| Formula | Method | Remark | Bond cleavage energy at 0 K [eV] |
|---|---|---|---|
| the gas-phase dissociation AlH(OH) → AlH + OH | ωB97M-V//ωB97X-D3(BJ) | not checked against measurements | 3.87 |
| dissociation of TaF(NH$_{2}$) into Ta(NH$_{2}$) and F in the gas phase | r²SCAN-D4//ωB97X-D3(BJ) | not checked against measurements; a ground state's spin is unsure | 6.65 |